DFT results

Na3O12PSi2Ti2 (space group Cc) | r²SCAN+rVV10 | bulk modulus: 112 GPa
PtIn31S32 (space group P1) | HSE06 | computed band gap: 1.38 eV
CoO8P2SrZn (space group P-1), neutral O monovacancy (VO), O-rich conditions | r²SCAN+U | formation energy: 4.67 eV
CoHf2V3 (space group P63/mmc) | r2SCAN | shear modulus: 60 GPa | Young's modulus: 160 GPa